Calculations on CsAgUTeS2 (Cmcm) with DFT (r2SCAN) (remark: the magnetic order is undecided) yield a maximum on-site magnetic moment of 1.98 μ_B, a saturation magnetisation μ_0M_s of 0.12 T and a FM stabilisation energy against the most favourable competing order of 0.0 meV per magnetic atom.

Calculations on a (013)-oriented surface of orthorhombic iron iridium silicide (FeIrSi) (Pnma, orthorhombic) with DFT (r2SCAN) yield a surface formation energy of 2.1 J m⁻².

Calculations on a (20-21)-oriented surface of hexagonal iron ruthenium phosphide (FeRuP) (P-62m, hexagonal) with DFT (r2SCAN) yield a surface formation energy of 1.8 J m⁻².

With r²SCAN+U, we obtain for rhombohedral barium molybdenum oxide (Ba3Mo2O9) (R-3c, rhombohedral) a magnetic moment of 0.0 μ_B/atom.

With DFT (r2SCAN), we obtain for tetragonal barium tantalum oxide (Ba3Ta4O12) (P4/mmm, tetragonal) an E_surf for the lowest-energy termination of the most easily formed face of 0.59 J m⁻² and a work function of the most stable termination of the lowest-energy surface of 1.87 eV.

With hybrid DFT (HSE06), we obtain for tetragonal barium chromium phosphide (BaCrP) (P4/nmm, tetragonal) a calculated energy gap of 0.0 eV.

With r²SCAN+U, we obtain for triclinic LiNd3CuHf(SO4)4(TeO3)4 (P1, triclinic) a volume per atom of 15 A^3/atom.

With r²SCAN+rVV10, we obtain for a (10-11)-oriented surface of hexagonal Lu-Ga compound LuGa3 (P6_3/mmc, hexagonal) a vacuum work function of 4.2 eV.

Calculations on orthorhombic beryllium scandium aluminum oxide (BeScAlO4) (Pnma, orthorhombic) with DFT (r2SCAN) yield a magnetic moment of 0.0 μ_B/atom.

Calculations on tetragonal potassium molybdenum oxide (K3MoO5) (I4/mmm, tetragonal) with DFT (r2SCAN) yield a ΔH_f of -2.0 eV atom⁻¹.

With DFT (r2SCAN), we obtain for tetragonal sodium metaphosphate (NaPO3) (I4_1/a, tetragonal) a theoretical density of 2.67 g/cc, an energy relative to competing phases of -67 meV per atom and a cohesive energy per atom of 5.00 eV atom⁻¹. Experimentally, NaPO3 (phase not stated) has a density of 2.476 g/cm³ (described as glassy mass).

With DFT (r2SCAN), we obtain for orthorhombic LaTa2O5N (Pnma, orthorhombic) a B_0 of 177 GPa.

With DFT (r2SCAN), we obtain for trigonal yttrium oxytungstate (Y2WO6) (P321, trigonal) a magnetic moment of 0.0 μ_B/atom.

Calculations on tetragonal H2SiCO (P4/m, tetragonal) with hybrid DFT (HSE06) yield a calculated energy gap of 5.8 eV.

With DFT (r2SCAN), we obtain for triclinic Ag2HgGeSe2S2 (P1, triclinic) a hydrogenic donor binding energy of 7.6 meV, an a_B* of a hydrogen-like donor of 64.9 Å and a static relative permittivity ε_r screening a point charge of 14.5.

Calculations on trigonal CsNiGe4As6Te18 (P-3m1, trigonal) with r²SCAN+rVV10 yield a modulus of elasticity in shear of 6 GPa and a Young's modulus of 16 GPa.